Simulation summary

Q: What does PET-OMat-S (machine-learned potential) give for Fe5Pt6Mn (Cmmm)?
A: The volume per atom is 14.1 Å^3/atom.

Q: What does r2SCAN+SOC give for Al2TaC2 (Immm) (at 3 GPa)?
A: The volume per atom is 11.7 Å^3/atom.